Calculated properties

At the r2SCAN meta-GGA level, OsTc7N4 (space group R3m) shows a mean atomic volume of 11.1 Å³ per atom.
At the r2SCAN+rVV10 level, In5As3P2 (space group Imm2) shows a mean atomic volume of 27.0 Å³ per atom.
At the r2SCAN meta-GGA level, Ni2HgAl3 (space group R-3m) shows a mean atomic volume of 15.2 Å³ per atom.
At the r2SCAN meta-GGA level, Hf4Zr6Rh9AuSn2Bi8 (space group P-4) shows a mean atomic volume of 21.8 Å³ per atom.
At the r2SCAN meta-GGA level, LaSiO (space group Cmcm) shows a mean atomic volume of 20.4 Å³ per atom.
According to PBE0, CsReO4 (space group P2_13) has a mean atomic volume of 24.5 Å³ per atom.
According to DFT (PBEsol), ScBr3 (space group R-3c) has a mean atomic volume of 28.1 Å³ per atom.
According to r2SCAN+D4, Li4Ag2Te3 (space group P-3m1) has a mean atomic volume of 23.5 Å³ per atom.
At the r2SCAN meta-GGA level, Hf2TiO6 (space group I4_1/a) shows a mean atomic volume of 10.8 Å³ per atom.
According to r2SCAN meta-GGA, IrB (space group P-6m2) has a mean atomic volume of 10.8 Å³ per atom.
According to r2SCAN meta-GGA, Ca3Pt2Ga2 (space group Pbcm) has a mean atomic volume of 22.3 Å³ per atom.
At the r2SCAN+U level, Ca3Mn2W2O12 (space group P1) shows a mean atomic volume of 11.9 Å³ per atom.